Computed values

compound	symmetry	system	functional	remark	result
rhombohedral Ga5In3P2As6	R3m	under +3.6% shear between [1-100] and [0001]	r2SCAN+D4	-	ΔE vs. the undeformed cell 3.246 meV/atom; σ_shear 1.194 GPa
orthorhombic ordered In0.8Al0.2N	Imm2	+1.2% strain applied along the [010] axis	r²SCAN	-	ΔE vs. the undeformed cell 1.152 meV/atom; uniaxial stress (+ tensile, − compressive) 2.123 GPa
trigonal IrCuK2H6	P-3m1	+1% (0001) biaxial strain	PBEsol+SOC	-	ΔE vs. the undeformed cell 0.446 meV/atom; average in-plane stress (tensile positive) 0.513 GPa
cubic FeSi	Pm-3m	-2% (110) biaxial strain	HSE12s	-	ΔE vs. the undeformed cell 13.35 meV/atom; average in-plane stress (tensile positive) -11.46 GPa
zincblende InP	F-43m	-1.5% (110) biaxial strain	LDA	-	ΔE vs. the undeformed cell 4.754 meV/atom; average in-plane stress (tensile positive) -2.046 GPa
tetragonal ordered Mg0.6Zn0.4Se	I-4m2	under uniaxial strain of +3% in the [110] direction, other dimensions fixed	LDA+U	-	ΔE vs. the undeformed cell 4.538 meV/atom; uniaxial stress (+ tensile, − compressive) 2.163 GPa
trigonal SnSi5	P3m1	+3% (0001) biaxial strain	SCAN	-	ΔE vs. the undeformed cell 23.96 meV/atom; average in-plane stress (tensile positive) 5.458 GPa
monoclinic Ga4CdZnO8	C2/m	under +1.2% shear between [001] and [010]	MACE-MPA-0 (machine-learned potential)	-	ΔE vs. the undeformed cell 0.240 meV/atom; σ_shear 0.564 GPa
CdHg2Zn2Se5	I-4m2	-2% biaxial strain in the (001) plane	PET-OMat-S (machine-learned potential)	-	ΔE vs. the undeformed cell 3.453 meV/atom; average in-plane stress (tensile positive) -1.001 GPa
2H-WS2	P63/mmc	-2% (0001) biaxial strain	PET-OMAD-S+D3(BJ) (machine-learned potential)	-	ΔE vs. the undeformed cell 14.06 meV/atom; average in-plane stress (tensile positive) -7.095 GPa
gamma-TeO2	-	under +3% shear between [010] and [001]	optB88-vdW	doubtful: it relaxed to a cell whose proportions differ from the given one's by over 8%	ΔE vs. the undeformed cell 2.245 meV/atom; σ_shear 1.524 GPa
triclinic LaSeO3F	P-1	-3% strain applied along the [001] axis	SevenNet-0 (machine-learned potential)	-	ΔE vs. the undeformed cell 8.321 meV/atom; uniaxial stress (+ tensile, − compressive) -2.824 GPa
ilmenite-type NaNbO3	R-3	+2% biaxial strain in the (0001) plane	r²SCAN	-	ΔE vs. the undeformed cell 9.291 meV/atom; average in-plane stress (tensile positive) 5.673 GPa
rhombohedral Ga3InP3Sb	R3m	+1% (0001) biaxial strain	PBEsol	-	ΔE vs. the undeformed cell 2.112 meV/atom; average in-plane stress (tensile positive) 1.421 GPa
CdHg2ZnTeS3	Amm2	+6.75% shear strain between [010] and [001]	PBEsol	-	ΔE vs. the undeformed cell 10.12 meV/atom; σ_shear 1.866 GPa
HfZrS2Se2	Cm	+2% uniaxial strain along [010]	rVV10	-	ΔE vs. the undeformed cell 3.313 meV/atom; uniaxial stress (+ tensile, − compressive) 2.148 GPa
monoclinic ordered Sn0.1Si0.3Ge0.6	Cm	under +1.12% shear between [010] and [100]	PBEsol	-	ΔE vs. the undeformed cell 0.341 meV/atom; σ_shear 0.425 GPa
rutile SnO2	P42/mnm	+4.5% shear strain between [001] and [110]	AM05	-	ΔE vs. the undeformed cell 7.035 meV/atom; σ_shear 4.085 GPa
CdZn4SeTe4	R3m	-1.2% biaxial strain in the (10-10) plane	Stillinger-Weber (force field)	-	ΔE vs. the undeformed cell 2.245 meV/atom; average in-plane stress (tensile positive) -1.080 GPa
half-Heusler PtHfGe	-	+2.4% strain applied along the [001] axis	PBEsol	-	ΔE vs. the undeformed cell 4.114 meV/atom; uniaxial stress (+ tensile, − compressive) 2.947 GPa
B3 MgTe	-	-1% strain applied along the [001] axis	r²SCAN	-	ΔE vs. the undeformed cell 0.237 meV/atom; uniaxial stress (+ tensile, − compressive) -0.220 GPa
monoclinic HPbSeCl	C2/m	+1.5% (001) biaxial strain	rVV10	-	ΔE vs. the undeformed cell 0.363 meV/atom; average in-plane stress (tensile positive) 0.184 GPa
monoclinic PtHgCl6	C2/m	under uniaxial strain of +3% in the [001] direction, other dimensions fixed	r2SCAN+D3(BJ)	-	ΔE vs. the undeformed cell 3.011 meV/atom; uniaxial stress (+ tensile, − compressive) 1.242 GPa
rhombohedral In7N2P4As	R3m	-2.25% strain applied along the [11-20] axis	HISS	-	ΔE vs. the undeformed cell 3.414 meV/atom; uniaxial stress (+ tensile, − compressive) -2.204 GPa